DFT results

compound & functional & ħω_p [eV] & √⟨v_F²⟩ [×10⁵ m/s] & figure of merit ρ_0λ [×10⁻¹⁶ Ω m²] \\
\hline
L21 AlCo2Hf & r2SCAN & 4.01 & 6.08 & 18.8 \\